At the r2SCAN molecular dynamics level, the recoil ejection of SiCl from the surface of Cl-modified Si(100) (5.1 Cl atoms/nm² added to the clean p(2×2) buckled-dimer surface) (surface-normal impulse toward the vacuum on all of SiCl, linked to the slab by 3 Si–Si bonds, its Si located 1.94 Å below the uppermost atom, 1.18 nm² cell at 0 K) (remark: this method missed its lab check on differences between elements' cohesive energies; the threshold for a recoil of one of its atoms alone could be quite different) shows an E$_{th}$ for recoil ejection of 9.04 eV and a ratio of threshold recoil energy to frozen-atom removal energy of 1.47.